Relaxed structures from a DFT study of Cu on Ga's site at the P core of the 30° Shockley partial in GaP (F-43m)

They can include metastable forms and reference structures, such as a clean host or a free molecule. Learned potentials proposed many of the starting structures, and made any amorphous part.

The defect in the dipole's cell (CuGa287P288), relaxed in r2SCAN:
576
Lattice="20.6184 -18.908 0.9328 19.5518 18.908 -0.8187 0 0 15.4207" pbc="T T T"
P 12.013 9.032 -0.35
Ga 27.618 9.836 -0.271
P 16.521 5.88 -0.183
Ga 25.432 6.679 -0.19
P 18.735 9.026 -0.159
P 25.409 9.033 -0.196
Ga 14.255 9.815 -0.232
Ga 20.962 9.812 -0.15
P 14.284 12.187 -0.207
P 21.063 2.741 -0.067
Ga 23.276 3.532 -0.086
P 23.218 5.889 -0.143
Ga 18.75 6.664 -0.147
P 20.969 12.173 -0.117
Ga 16.527 12.966 -0.132
Ga 23.191 12.962 -0.141
P 16.59 15.331 -0.051
P 23.217 15.32 -0.068
Ga 14.55 0.354 0.024
Ga 21.174 0.383 0.048
Ga 18.834 16.132 -0.022
P 12.4 -0.498 0.069
Ga 25.822 -2.753 0.239
Ga 12.506 -2.811 0.306
P 28.168 -6.677 0.389
P 30.426 -3.458 0.399
Ga 10.313 -6.043 0.457
Ga 30.407 -5.85 0.483
P 10.349 -3.737 0.471
P 8.07 -6.735 0.578
Ga 5.871 -2.782 0.698
Ga 32.694 -2.706 0.818
P 5.905 -0.411 0.84
Ga 3.761 0.422 0.933
P 39.63 -0.406 1.051
Ga 37.426 0.399 1.105
P 32.86 -0.355 1.209
P 4.057 2.772 1.155
Ga 6.332 3.538 1.215
P 6.385 5.901 1.316
Ga 33.162 3.615 1.439
P 33.2 5.96 1.476
Ga 8.646 6.643 1.484
P 10.977 2.67 1.595
P 30.953 2.889 1.613
P 13.155 5.876 1.645
Ga 28.753 6.737 1.617
P 28.742 9.079 1.635
Ga 10.894 9.846 1.552
P 9.2 -0.606 1.659
Ga 13.197 3.506 1.708
P 26.556 5.906 1.728
Ga 15.39 6.665 1.728
P 15.382 9.032 1.709
Ga 24.296 9.813 1.741
P 17.709 2.74 1.829
P 24.4 2.747 1.844
Ga 19.932 3.524 1.846
Ga 26.604 3.547 1.789
P 19.877 5.884 1.789
Ga 22.099 6.669 1.785
P 22.076 9.027 1.774
Ga 17.617 9.815 1.764
P 17.636 12.179 1.798
P 24.293 12.168 1.77
Ga 19.867 12.968 1.819
P 28.888 -0.393 1.903
Ga 24.526 0.389 1.95
P 19.918 15.33 1.899
Ga 22.148 16.131 1.886
P 15.627 -0.408 2.013
P 22.32 -0.406 1.977
Ga 11.317 0.338 1.962
Ga 17.84 0.385 1.982
P 18.008 -16.142 2.114
Ga 20.236 -15.344 2.084
P 20.234 -3.545 2.108
Ga 15.775 -2.761 2.136
Ga 22.454 -2.763 2.112
P 20.297 -12.984 2.162
Ga 15.866 -12.176 2.221
Ga 22.531 -12.2 2.172
P 15.868 -9.823 2.246
P 22.551 -9.837 2.201
Ga 24.787 -9.058 2.244
Ga 18.09 -9.042 2.203
P 18.068 -6.686 2.188
P 24.778 -6.693 2.22
Ga 20.29 -5.903 2.173
P 13.58 -3.58 2.242
P 26.972 -3.54 2.204
Ga 29.202 -2.718 2.248
Ga 30.94 0.63 2.236
Ga 13.616 -5.927 2.274
Ga 27.014 -5.905 2.29
Ga 9.194 -2.888 2.325
P 29.28 -9.876 2.386
Ga 11.417 -9.066 2.375
P 11.403 -6.721 2.404
P 31.534 -6.676 2.442
Ga 6.957 -5.958 2.519
Ga 33.785 -5.919 2.644
P 6.975 -3.611 2.573
P 33.839 -3.552 2.725
Ga 7.216 0.384 2.651
Ga 36.106 -2.78 2.819
P 2.727 -0.408 2.864
Ga 0.531 0.403 2.912
P 36.335 -0.419 3.018
Ga 34.148 0.369 3.106
P 7.495 2.708 3.134
P 34.248 2.758 3.318
P 9.774 5.822 3.447
Ga 32.096 6.731 3.425
Ga 9.786 3.425 3.452
P 29.858 6.023 3.543
Ga 12.011 6.649 3.549
P 12.014 9.034 3.506
Ga 29.881 3.703 3.552
Ga 14.256 9.818 3.625
Ga 27.631 9.838 3.583
P 14.343 2.733 3.687
P 27.726 2.76 3.705
Ga 16.577 3.521 3.74
P 16.522 5.884 3.674
P 23.226 5.891 3.711
Ga 18.753 6.668 3.709
Ga 25.441 6.686 3.662
P 18.737 9.03 3.695
P 25.415 9.041 3.658
Ga 20.965 9.817 3.705
P 14.279 12.19 3.651
P 20.979 12.18 3.737
Ga 16.521 12.966 3.728
Ga 23.205 12.971 3.713
Ga 27.798 0.379 3.845
P 21.07 2.743 3.784
Ga 23.281 3.532 3.765
P 16.577 15.329 3.815
P 23.257 15.335 3.784
Ga 18.818 16.128 3.84
P 18.999 -0.403 3.905
P 25.608 -0.406 3.912
Ga 14.47 0.381 3.923
Ga 21.205 0.386 3.894
P 21.331 -16.139 4.007
Ga 23.573 -15.343 4.02
Ga 19.114 -2.759 4.028
P 12.234 -0.423 4.037
Ga 16.906 -15.343 4.059
P 16.963 -12.98 4.131
P 23.642 -12.981 4.103
Ga 19.187 -12.193 4.098
P 19.201 -9.832 4.127
Ga 21.429 -9.049 4.125
P 21.412 -6.689 4.108
Ga 16.955 -5.905 4.118
Ga 23.643 -5.911 4.133
P 23.588 -3.551 4.062
P 16.905 -3.55 4.059
Ga 12.445 -2.771 4.148
Ga 25.815 -2.758 4.096
Ga 25.887 -12.204 4.166
P 25.916 -9.835 4.185
Ga 14.762 -9.049 4.189
P 14.742 -6.701 4.185
P 28.173 -6.673 4.241
P 30.441 -3.449 4.242
P 12.547 -9.838 4.27
Ga 28.163 -9.056 4.287
Ga 10.264 -5.896 4.324
Ga 30.413 -5.843 4.332
P 10.225 -3.512 4.343
P 8.063 -6.719 4.434
Ga 5.939 -2.79 4.546
P 6.18 -0.422 4.649
Ga 32.731 -2.74 4.657
Ga 31.009 0.626 4.729
Ga 3.939 0.396 4.756
P 39.581 -0.41 4.93
Ga 37.387 0.401 4.989
P 4.089 2.76 4.999
P 33.06 -0.413 5.051
Ga 6.352 3.527 5.058
P 6.394 5.896 5.16
Ga 33.188 3.621 5.267
P 33.21 5.965 5.331
Ga 8.648 6.651 5.338
P 30.993 2.872 5.427
Ga 10.895 9.851 5.407
P 10.941 2.667 5.492
P 13.148 5.869 5.509
Ga 28.752 6.742 5.494
P 28.743 9.083 5.501
Ga 13.191 3.496 5.585
Ga 26.603 3.549 5.617
P 19.883 5.888 5.643
P 26.555 5.909 5.584
Ga 15.388 6.661 5.586
Ga 22.104 6.671 5.637
P 15.381 9.028 5.564
P 22.077 9.029 5.628
Ga 17.618 9.812 5.619
Ga 24.297 9.812 5.595
P 24.291 12.166 5.63
P 29.073 -0.341 5.746
P 17.726 2.745 5.685
P 24.4 2.748 5.701
Ga 19.945 3.529 5.701
P 17.639 12.176 5.651
Ga 19.871 12.967 5.672
P 19.926 15.33 5.746
Ga 22.156 16.136 5.728
P 15.674 -0.407 5.823
P 22.312 -0.405 5.848
Ga 17.875 0.389 5.809
Ga 24.514 0.39 5.828
Ga 20.227 -15.341 5.943
P 17.999 -16.14 5.972
P 20.294 -12.98 6.018
Ga 22.527 -12.191 6.029
P 18.069 -6.684 6.049
Ga 20.292 -5.902 6.031
P 20.235 -3.544 5.97
Ga 15.782 -2.763 5.974
Ga 22.455 -2.762 5.971
Ga 11.187 0.361 6.046
Ga 15.874 -12.173 6.075
P 15.872 -9.821 6.109
P 22.552 -9.829 6.056
Ga 18.093 -9.04 6.061
Ga 24.79 -9.048 6.101
P 24.787 -6.682 6.074
Ga 13.62 -5.92 6.111
Ga 27.025 -5.891 6.141
P 13.579 -3.565 6.056
P 26.997 -3.521 6.052
Ga 29.232 -2.683 6.088
P 29.282 -9.871 6.238
Ga 11.42 -9.069 6.198
P 11.41 -6.726 6.2
P 31.532 -6.671 6.297
Ga 6.954 -5.966 6.386
Ga 9.166 -2.881 6.393
Ga 33.783 -5.919 6.508
P 6.955 -3.621 6.466
P 33.832 -3.551 6.599
Ga 36.094 -2.771 6.686
P 2.764 -0.401 6.658
Ga 0.563 0.404 6.725
Ga 7.089 0.407 6.698
P 36.28 -0.405 6.915
Ga 34.084 0.433 7.003
P 7.463 2.738 7.01
P 9.166 -0.59 7.079
P 34.243 2.792 7.18
Ga 9.766 3.455 7.345
P 9.765 5.843 7.307
Ga 32.093 6.742 7.276
Ga 29.89 3.604 7.374
P 29.878 5.958 7.393
Ga 12.009 6.658 7.409
P 12.015 9.04 7.36
Ga 27.621 9.837 7.44
P 14.372 2.739 7.545
P 16.531 5.894 7.53
Ga 25.435 6.68 7.517
P 25.411 9.035 7.514
Ga 14.259 9.816 7.481
P 14.287 12.186 7.505
Ga 27.898 0.432 7.64
P 21.068 2.743 7.643
P 27.713 2.78 7.554
Ga 16.593 3.536 7.594
Ga 23.28 3.534 7.62
P 23.22 5.891 7.567
Ga 18.76 6.673 7.564
P 18.739 9.033 7.551
Ga 20.966 9.816 7.56
P 20.971 12.176 7.594
Ga 16.53 12.966 7.581
Ga 23.193 12.963 7.571
P 23.217 15.321 7.643
P 16.594 15.33 7.663
Ga 18.839 16.132 7.693
P 18.974 -0.399 7.769
P 25.687 -0.393 7.751
Ga 14.63 0.393 7.757
Ga 21.183 0.385 7.756
P 21.341 -16.138 7.852
Ga 16.914 -15.338 7.921
Ga 23.583 -15.344 7.863
P 23.645 -12.983 7.949
P 16.89 -3.543 7.915
P 23.603 -3.541 7.916
Ga 19.104 -2.756 7.883
Ga 25.832 -2.751 7.943
P 12.474 -0.435 7.863
P 16.966 -12.978 7.988
Ga 19.191 -12.191 7.955
Ga 25.892 -12.212 8.015
P 19.206 -9.83 7.983
P 25.917 -9.84 8.037
Ga 14.751 -9.038 8.044
Ga 21.434 -9.046 7.982
P 14.725 -6.682 8.043
P 21.42 -6.685 7.964
Ga 16.945 -5.9 7.975
Ga 23.651 -5.903 7.987
Ga 12.502 -2.798 8.003
P 12.528 -9.814 8.128
Ga 28.161 -9.055 8.14
P 28.169 -6.673 8.095
P 30.425 -3.454 8.101
Ga 10.32 -6.047 8.172
Ga 30.409 -5.849 8.189
P 10.352 -3.735 8.185
P 8.073 -6.732 8.289
Ga 5.872 -2.785 8.41
Ga 32.695 -2.736 8.52
P 5.916 -0.41 8.55
Ga 3.767 0.423 8.645
P 39.644 -0.407 8.772
Ga 37.444 0.399 8.823
P 32.91 -0.376 8.903
P 4.06 2.774 8.863
Ga 6.334 3.539 8.931
P 6.385 5.905 9.024
Ga 33.194 3.627 9.139
P 33.206 5.968 9.184
Ga 8.64 6.662 9.2
P 9.236 -0.589 9.345
P 10.98 2.696 9.33
P 30.972 2.916 9.333
Ga 28.755 6.741 9.325
P 28.745 9.084 9.349
Ga 10.894 9.849 9.264
Ga 13.208 3.522 9.435
P 13.159 5.888 9.361
P 26.557 5.912 9.438
Ga 15.395 6.672 9.443
P 15.385 9.037 9.422
P 17.722 2.747 9.547
Ga 26.601 3.554 9.487
P 19.882 5.89 9.501
Ga 22.103 6.675 9.495
P 22.08 9.033 9.485
Ga 17.62 9.818 9.477
Ga 24.3 9.819 9.45
P 17.639 12.181 9.51
P 24.299 12.175 9.481
Ga 19.871 12.969 9.532
P 24.401 2.75 9.553
Ga 19.941 3.531 9.558
P 19.924 15.331 9.613
Ga 22.154 16.132 9.6
P 15.667 -0.399 9.73
P 22.327 -0.403 9.687
P 28.921 -0.393 9.656
Ga 17.867 0.392 9.695
Ga 24.535 0.392 9.655
Ga 30.978 0.639 9.74
P 18.015 -16.141 9.825
Ga 20.241 -15.343 9.796
P 20.238 -3.543 9.819
Ga 15.779 -2.754 9.843
Ga 22.459 -2.76 9.822
Ga 11.343 0.376 9.755
P 20.3 -12.982 9.873
Ga 15.874 -12.172 9.929
Ga 22.533 -12.197 9.884
P 22.553 -9.834 9.912
Ga 18.094 -9.039 9.913
P 18.071 -6.684 9.898
P 24.782 -6.688 9.93
Ga 20.294 -5.901 9.882
P 26.981 -3.535 9.914
P 15.872 -9.82 9.956
Ga 24.79 -9.054 9.955
Ga 13.613 -5.9 9.983
Ga 27.019 -5.903 9.999
P 13.572 -3.542 9.954
Ga 9.204 -2.872 10.042
Ga 29.219 -2.737 9.968
P 29.277 -9.864 10.094
Ga 11.42 -9.057 10.088
P 11.406 -6.71 10.122
P 31.534 -6.674 10.151
Ga 6.963 -5.949 10.231
P 6.984 -3.601 10.284
Ga 33.787 -5.925 10.356
P 33.84 -3.557 10.435
Ga 7.232 0.396 10.357
Ga 36.107 -2.783 10.53
P 2.739 -0.407 10.579
Ga 0.542 0.403 10.629
P 36.33 -0.419 10.731
Ga 34.155 0.396 10.806
P 7.504 2.719 10.839
P 34.259 2.771 11.028
Ga 32.1 6.734 11.134
Ga 9.795 3.452 11.204
P 9.768 5.844 11.15
P 12.015 9.038 11.217
Ga 29.858 3.706 11.26
P 29.86 6.024 11.252
Ga 12.007 6.654 11.265
Ga 14.255 9.819 11.339
Ga 27.634 9.852 11.294
P 14.348 2.737 11.4
P 27.71 2.773 11.417
P 16.525 5.887 11.386
P 23.227 5.895 11.421
Ga 18.754 6.671 11.421
Ga 25.44 6.693 11.371
P 18.74 9.033 11.407
P 25.419 9.049 11.368
Ga 20.968 9.82 11.416
P 14.279 12.191 11.365
P 20.984 12.183 11.448
Ga 16.522 12.966 11.44
Ga 23.21 12.975 11.425
P 21.071 2.745 11.496
Ga 16.575 3.526 11.453
Ga 23.28 3.537 11.475
P 16.577 15.33 11.527
P 23.267 15.339 11.497
P 19.004 -0.402 11.62
P 25.609 -0.406 11.623
Ga 14.47 0.379 11.618
Ga 21.206 0.388 11.604
Ga 27.788 0.404 11.565
Ga 18.819 16.128 11.551
P 21.334 -16.138 11.718
Ga 23.576 -15.343 11.731
Ga 19.113 -2.758 11.736
Ga 16.923 -15.338 11.77
P 16.966 -12.977 11.841
P 23.643 -12.981 11.814
Ga 19.191 -12.191 11.809
P 19.202 -9.83 11.838
Ga 21.432 -9.048 11.836
P 21.414 -6.687 11.819
Ga 16.955 -5.902 11.827
Ga 23.645 -5.909 11.844
P 16.904 -3.548 11.768
P 23.591 -3.549 11.773
Ga 25.819 -2.761 11.808
P 12.246 -0.343 11.825
Ga 25.889 -12.205 11.877
P 25.916 -9.836 11.895
Ga 14.762 -9.043 11.895
P 14.741 -6.693 11.889
Ga 12.449 -2.694 11.872
P 12.547 -9.836 11.981
Ga 28.161 -9.056 12
P 28.17 -6.674 11.953
Ga 10.268 -5.863 12.04
Ga 30.412 -5.86 12.047
P 30.436 -3.466 11.962
P 8.071 -6.703 12.146
P 10.236 -3.473 12.064
Ga 5.951 -2.779 12.262
Ga 32.718 -2.76 12.361
P 6.204 -0.416 12.363
Ga 3.957 0.396 12.469
P 39.576 -0.409 12.639
Ga 30.966 0.637 12.642
P 33.018 -0.411 12.719
Ga 37.381 0.402 12.703
P 4.09 2.76 12.709
Ga 6.353 3.523 12.768
P 6.396 5.895 12.869
Ga 33.199 3.624 12.979
P 33.207 5.965 13.042
P 10.888 2.569 13.149
P 30.983 2.901 13.137
Ga 8.65 6.653 13.05
Ga 10.894 9.848 13.12
P 13.133 5.842 13.215
Ga 28.749 6.747 13.204
P 28.742 9.087 13.208
Ga 13.113 3.448 13.276
Ga 26.588 3.558 13.338
P 26.551 5.914 13.294
Ga 15.372 6.646 13.296
Ga 22.103 6.673 13.348
P 15.376 9.019 13.275
P 22.08 9.032 13.339
Ga 17.613 9.807 13.33
Ga 24.3 9.819 13.306
P 24.3 12.175 13.341
P 17.721 2.743 13.396
P 24.391 2.749 13.41
Ga 19.94 3.528 13.412
P 19.882 5.887 13.354
P 17.638 12.173 13.361
Ga 19.87 12.966 13.382
Ga 22.157 16.136 13.438
P 15.668 -0.408 13.531
P 29.021 -0.364 13.471
Ga 17.865 0.386 13.522
Ga 24.498 0.391 13.536
P 19.927 15.329 13.456
P 22.301 -0.407 13.556
P 18 -16.139 13.687
Ga 20.231 -15.341 13.655
P 20.294 -12.98 13.729
Ga 22.528 -12.192 13.74
Ga 20.29 -5.903 13.741
P 20.231 -3.546 13.679
Ga 15.774 -2.761 13.683
Ga 22.451 -2.763 13.681
Ga 15.874 -12.172 13.785
P 15.87 -9.82 13.816
P 22.552 -9.83 13.767
Ga 24.79 -9.051 13.812
Ga 18.092 -9.04 13.771
P 18.067 -6.684 13.759
P 24.785 -6.685 13.786
Ga 13.619 -5.913 13.815
P 13.574 -3.564 13.762
P 26.991 -3.525 13.769
Ga 29.232 -2.714 13.817
Cu 11.147 0.333 13.755
Ga 11.419 -9.064 13.908
P 11.408 -6.72 13.908
Ga 27.024 -5.896 13.856
P 29.28 -9.87 13.951
P 31.531 -6.674 14.012
Ga 6.964 -5.944 14.098
Ga 9.187 -2.798 14.117
Ga 33.78 -5.914 14.219
P 6.979 -3.596 14.181
P 33.823 -3.542 14.312
Ga 36.087 -2.77 14.394
P 2.765 -0.401 14.364
Ga 0.563 0.403 14.432
Ga 7.121 0.395 14.426
P 36.243 -0.4 14.613
Ga 34.036 0.436 14.737
P 7.452 2.736 14.721
P 9.225 -0.51 14.827
P 34.231 2.794 14.897
Ga 9.769 3.418 14.993
P 9.764 5.823 15.011
Ga 32.089 6.738 14.991
Ga 29.873 3.608 15.115
P 29.871 5.96 15.098
Ga 12.002 6.646 15.111
P 14.339 2.711 15.236
P 27.698 2.778 15.262
Ga 16.561 3.516 15.296
Ga 27.852 0.429 15.375
P 18.963 -0.402 15.482
P 25.653 -0.397 15.452
P 21.341 -16.139 15.564
Ga 16.907 -15.339 15.632
Ga 23.584 -15.346 15.574
P 16.884 -3.544 15.625
P 23.595 -3.546 15.626
Ga 19.098 -2.758 15.593
P 16.962 -12.978 15.699
P 23.646 -12.984 15.66
Ga 19.188 -12.192 15.666
Ga 25.894 -12.216 15.724
P 19.203 -9.832 15.693
P 25.917 -9.843 15.749
Ga 21.432 -9.048 15.693
P 14.724 -6.688 15.746
P 21.416 -6.688 15.674
Ga 16.942 -5.9 15.685
Ga 23.647 -5.907 15.698
P 12.526 -9.818 15.835
Ga 14.75 -9.042 15.752
Ga 28.161 -9.06 15.854
